In2Na2SeTe3 (space group C2) by DFT (PBEsol) => mean distance from the In site to its 4 nearest neighbours 2.736 Å
InAlB2P4 (space group Pm) by r2SCAN meta-GGA => mean distance from the In site to its 4 nearest neighbours 2.427 Å
InGaMgSe2Te2 (space group C2) by r2SCAN meta-GGA => mean distance from the In site to its 4 nearest neighbours 2.706 Å